| Formula | Space group | System | Method | Remark | Result |
|---|---|---|---|---|---|
| wurtzite GaN | P6₃mc | substitutional Ca impurity at the Ga site next to a substitutional P impurity at the N site, M_tot = 1 μ_B at q = +2, M_tot = 0 μ_B at q = +1, metastable state at q = +1 | HSE06 | it has rearranged away from the named sites; one charge is never the lowest (negative U); from an extrapolated curve; such barriers missed their lab check, and real ones can be far lower | classical barrier to hole trapping by the defect in charge state +1, from configuration-coordinate curves 0.00 eV |
| freestanding (100)-oriented tetragonal HfO₂ (P42/nmc) thin film with a thickness of 8 cation layers | - | top and bottom surfaces each with 4 H₂O added per 37 Å², Miller indices of the 3.6 × 3.6 × 5.2 Å cell | r2SCAN+rVV10 | not checked against measurements; it may have no barrier to the lower form; only metastable | surface excess stress parallel to the cell edge of length 5.16 Å (positive values indicate tension) 0.52 N/m; shear surface stress along the 5.16 Å cell edge (absolute value) 0.10 N/m |
| hydroxylated monoclinic ZrO2(001), with 7.5 bridging OH per nm² | - | band of the bend of OH bonded to Hf and two Zr (mixed with the bend of OH bonded to two Zr; the higher in wavenumber of 2 such; one mode per cell) at the reacting site after the step O-H* + HfCl4 → O-HfCl3* + HCl, 1.1 nm² cell | PBEsol | not checked against measurements; the product may have lower forms | IR intensity per cell with the field normal to the surface 40 km/mol |
| HfC | Fm3̄m | niobium impurity atoms dissolved, Δμi ≤ 0 and vacancy E_f ≥ 0 as the only bounds on the rich limits, no limits from other compounds | RPBE on r2SCAN geometries | not checked against measurements | equilibrium interstitial diffusion activation energy Q in the Hf-rich limit, measured from its lowest-energy site 11.03 eV; equilibrium interstitial diffusion activation energy Q in the C-rich limit, measured from its lowest-energy site 12.15 eV |
| polar orthorhombic (Pca21) Hf0.5Zr0.5O2 with Sc on 6.25% of the cation sites and Cl on 3.12% of the anion sites | - | stress-free, one quasi-random Hf15Zr15Sc2O62Cl2 cell | r2SCAN+rVV10 | - | density 7.936 g/cm³; effective polar phonon frequency 300 cm^-1 |
| non-crystalline In-Zn oxide of metal composition In:Zn = 1:5 | - | Zn atom (with a share of the trapped electrons; neighbours O at 1.98, 2.00 and 2.18 Å; nearest metal Zn at 2.46 Å; 1.67 Å from the defect) at an O vacancy (charge 0; the missing O was bonded to 4 Zn; nearest metals Zn at 1.7 Å, Zn at 1.7 Å, Zn at 1.8 Å, Zn at 2.4 Å and Zn at 3.2 Å) | r2SCAN ΔSCF | not checked against measurements; a learned potential made the glass | Zn 2p core-level shift (CLS) from the mean Zn binding energy in the pristine film 0.29 eV |
| amorphous In-Ga-Zn oxide (In:Ga:Zn = 4:1:1) | - | O atom (bonded to 2 In and 1 Ga; 2.76 Å from the defect) at an O vacancy holding two H (charge +2; as one H on metal and a hydroxyl; the missing O was bonded to 4 In; nearest metals In at 2.1 Å, In at 2.3 Å, In at 2.5 Å, In at 2.6 Å and Ga at 3.3 Å) | HSE06 on r2SCAN geometries | such values missed their lab check; a learned potential made the glass | NQCC C_Q for ¹⁷O 5.96 MHz |
| reaction SiH2Cl2* → SiHCl2* + H* on Si-terminated PtSi(011) (axes b < a < c) precovered with 3.8 CH2CHCH2 per nm² | - | slab cell with a surface area of 1.58 nm² | optB88-vdW//rev-vdW-DF2 | the same calculation in rev-vdW-DF2 missed its lab check on clean surfaces' barriers; it binds differently on the clean surface | TS energy shift, covered minus clean surface, gas-referenced 0.30 eV |